dissociation of Al(CH3)2Cl* into Al(CH3)2* and Cl* on the Al-terminated θ-CuAl2(001) surface precovered with 21.9 Cu atoms/nm², surface cell area 1.46 nm² by harmonic transition-state theory on r2SCAN+rVV10//rev-vdW-DF2 (remark: the same calculation in rev-vdW-DF2 missed its lab check on clean surfaces' barriers; the surface itself rearranges; the layer rearranges into a lower form than its reference; an adsorbed state may be short-lived; it may split as it lands; the layer has a lower arrangement that the search missed; the barrier may be too high, as the path starts above the reactants' lowest state; counts from the reactant's rearranged layer; the top may be too high, as its layer is in a higher form than the reactant's; the layer is metastable) => log₁₀ of the forward rate constant kf (s⁻¹) at 200 °C 8.0, log₁₀ of the forward rate constant kf (s⁻¹) at 300 °C 8.9, log₁₀ of the forward rate constant kf (s⁻¹) at 400 °C 9.5
surface reaction Ti(CH3)Cl3* + SiI3* ⟶ Ti(CH3)Cl2* + SiClI3* on the Si-terminated C54-TiSi2(111) slab by harmonic transition-state theory on rev-vdW-DF2 (remark: this method missed its lab check on barriers; close to its periodic image, so may depend on the cell's size; further bonds break past the saddle) => 200 °C forward rate constant per site at unit coverages, log10(k/s⁻¹) 0.2, 300 °C forward rate constant per site at unit coverages, log10(k/s⁻¹) 2.4, 400 °C forward rate constant per site at unit coverages, log10(k/s⁻¹) 4.1
SiICH2CHCH2* → CH2CHCH2* + SiI* over the Si-terminated (011) facet of RhSi (MnP-type structure, b < a < c) by harmonic transition-state theory on r2SCAN+rVV10//rev-vdW-DF2 (remark: the same calculation in rev-vdW-DF2 missed its lab check on barriers) => log₁₀ of the forward rate constant kf (s⁻¹) at 200 °C 3.6, log₁₀ of the forward rate constant kf (s⁻¹) at 300 °C 5.5, log₁₀ of the forward rate constant kf (s⁻¹) at 400 °C 6.9, base-10 logarithm of the per-site reverse rate constant in s⁻¹ at 300 °C and unit coverages 7.1
reaction Ru(CH3NC(CH2)NCH3)(Me-amd)* → Ru(Me-amd)* + CH3NC(CH2)NCH3* on Ru(10-11), Me-amd: N,N'-dimethylacetamidinate by harmonic transition-state theory on optB88-vdW//rev-vdW-DF2 (remark: the same calculation in rev-vdW-DF2 missed its lab check on barriers; no saddle was found on the path) => log₁₀ of the forward rate constant kf (s⁻¹) at 200 °C -4.7, log₁₀ of the forward rate constant kf (s⁻¹) at 300 °C -1.3, log₁₀ of the forward rate constant kf (s⁻¹) at 400 °C 1.2, base-10 logarithm of the per-site reverse rate constant in s⁻¹ at 300 °C and unit coverages 0.4
reaction W(N(CH3)2)* + H* → W* + HN(CH3)2* on Si-terminated tetragonal WSi2(112) by harmonic transition-state theory on rev-vdW-DF2 (remark: this method missed its lab check on barriers; only an estimate, as no saddle converged) => 200 °C forward rate constant per site at unit coverages, log10(k/s⁻¹) -8.1, 300 °C forward rate constant per site at unit coverages, log10(k/s⁻¹) -4.5, 400 °C forward rate constant per site at unit coverages, log10(k/s⁻¹) -2.0, base-10 logarithm of the per-site reverse rate constant in s⁻¹ at 300 °C and unit coverages 7.2
MoO2(NH3)Cl* → MoO2Cl* + NH3* on the Mo/N-terminated β-Mo2N(001) surface by harmonic transition-state theory on rev-vdW-DF2 (remark: this method missed its lab check on barriers; DFT didn't follow the whole path) => log₁₀ of the forward rate constant kf (s⁻¹) at 200 °C 11.1, log₁₀ of the forward rate constant kf (s⁻¹) at 300 °C 11.3, log₁₀ of the forward rate constant kf (s⁻¹) at 400 °C 11.5
NH3(ads) → NH2(ads) + H(ads) on Rh(111) at a CH2CHCH2 precoverage of 2.0 nm⁻², surface cell area 1.01 nm² by harmonic transition-state theory on optB88-vdW//rev-vdW-DF2 (remark: the same calculation in rev-vdW-DF2 missed its lab check on clean surfaces' barriers) => log₁₀ of the forward rate constant kf (s⁻¹) at 200 °C 1.2, log₁₀ of the forward rate constant kf (s⁻¹) at 300 °C 3.3, log₁₀ of the forward rate constant kf (s⁻¹) at 400 °C 4.7, base-10 logarithm of the per-site reverse rate constant in s⁻¹ at 300 °C and unit coverages 3.7, log10 of the reactive sticking coefficient at 300 °C, neglecting site blocking by the layer -4.9
HCHO* → HCO* + H* on N/Ti-terminated TiN(100) by harmonic transition-state theory on rev-vdW-DF2 (remark: this method missed its lab check on barriers) => log₁₀ of the forward rate constant kf (s⁻¹) at 200 °C 0.7, log₁₀ of the forward rate constant kf (s⁻¹) at 300 °C 2.9, log₁₀ of the forward rate constant kf (s⁻¹) at 400 °C 4.4, base-10 logarithm of the per-site reverse rate constant in s⁻¹ at 300 °C and unit coverages 10.5, log10 of the reactive sticking probability at 300 °C -3.5
dissociation of adsorbed SiCl2N(CH3)2 into adsorbed N(CH3)2 and SiCl2 on the Si-terminated Mo3Si(110) surface by harmonic transition-state theory on RPBE//rev-vdW-DF2 => log₁₀ of the forward rate constant kf (s⁻¹) at 200 °C 7.6, log₁₀ of the forward rate constant kf (s⁻¹) at 300 °C 8.6, log₁₀ of the forward rate constant kf (s⁻¹) at 400 °C 9.3, base-10 logarithm of the per-site reverse rate constant in s⁻¹ at 300 °C and unit coverages 10.3
CH3CH* → CH3C* + H* on Ni(111) by harmonic transition-state theory on optB88-vdW//rev-vdW-DF2 (remark: the same calculation in rev-vdW-DF2 missed its lab check on barriers) => log₁₀ of the forward rate constant kf (s⁻¹) at 200 °C 12.0, log₁₀ of the forward rate constant kf (s⁻¹) at 300 °C 12.2, log₁₀ of the forward rate constant kf (s⁻¹) at 400 °C 12.4, base-10 logarithm of the per-site reverse rate constant in s⁻¹ at 300 °C and unit coverages 6.1
the reaction HCN* → CH* + N* on Si-terminated CoSi2(111) by harmonic transition-state theory on optB88-vdW//rev-vdW-DF2 (remark: the same calculation in rev-vdW-DF2 missed its lab check on barriers) => log₁₀ of the forward rate constant kf (s⁻¹) at 200 °C -7.4, log₁₀ of the forward rate constant kf (s⁻¹) at 300 °C -3.8, log₁₀ of the forward rate constant kf (s⁻¹) at 400 °C -1.3, log10 of the reactive sticking probability at 300 °C -10.2
CO(a) → C(a) + O(a) over the Co/Si-terminated CoSi(100) facet by harmonic transition-state theory on RPBE//rev-vdW-DF2 => log₁₀ of the forward rate constant kf (s⁻¹) at 200 °C -19.7, log₁₀ of the forward rate constant kf (s⁻¹) at 300 °C -14.1, log₁₀ of the forward rate constant kf (s⁻¹) at 400 °C -10.3, log10 of the reactive sticking probability at 300 °C -15.4
cyclo[CH(O)CH2CHCHCHCH2CH2CH]* + O* → cyclo[CH(O)CH2CHCHCHCHCH2CH]* + OH* on Cu(111) by harmonic transition-state theory on RPBE//rev-vdW-DF2 => 200 °C forward rate constant per site at unit coverages, log10(k/s⁻¹) 7.9, 300 °C forward rate constant per site at unit coverages, log10(k/s⁻¹) 8.8, 400 °C forward rate constant per site at unit coverages, log10(k/s⁻¹) 9.4, base-10 logarithm of the per-site reverse rate constant in s⁻¹ at 300 °C and unit coverages 4.7
reaction HCl* → Cl* + H* on Si-terminated tetragonal MoSi2(112) precovered with 4.8 Cl per nm², surface cell area 1.24 nm² by harmonic transition-state theory on rev-vdW-DF2 (remark: this method missed its lab check on clean surfaces' barriers; the surface itself rearranges; the layer rearranges into a higher form than its reference, and a lower one may exist) => log₁₀ of the forward rate constant kf (s⁻¹) at 200 °C 7.9, log₁₀ of the forward rate constant kf (s⁻¹) at 300 °C 8.7, log₁₀ of the forward rate constant kf (s⁻¹) at 400 °C 9.3, base-10 logarithm of the per-site reverse rate constant in s⁻¹ at 300 °C and unit coverages 1.3, log10 of the reactive sticking coefficient at 300 °C, neglecting site blocking by the layer -4.4
reaction AlH3(N(CH3)3)* → AlH2(N(CH3)3)* + H* on Al/Ni-terminated NiAl(110) precovered with 22.4 Ni per nm², surface cell area 0.94 nm² by harmonic transition-state theory on optB88-vdW//rev-vdW-DF2 (remark: the same calculation in rev-vdW-DF2 missed its lab check on clean surfaces' barriers; a bond is so stretched that an adsorbate may be little more than its pieces; an adsorbed state may be short-lived; it may split as it lands; may be too fast, as any rise to the separated fragments isn't counted) => log₁₀ of the forward rate constant kf (s⁻¹) at 200 °C 13.0, log₁₀ of the forward rate constant kf (s⁻¹) at 300 °C 13.1, log₁₀ of the forward rate constant kf (s⁻¹) at 400 °C 13.1
reaction AlCpI* → AlI* + (Cp)* on Al/Rh-terminated RhAl(110) by harmonic transition-state theory on RPBE//rev-vdW-DF2 => log₁₀ of the forward rate constant kf (s⁻¹) at 200 °C 11.3, log₁₀ of the forward rate constant kf (s⁻¹) at 300 °C 11.7, log₁₀ of the forward rate constant kf (s⁻¹) at 400 °C 12.0, base-10 logarithm of the per-site reverse rate constant in s⁻¹ at 300 °C and unit coverages 9.7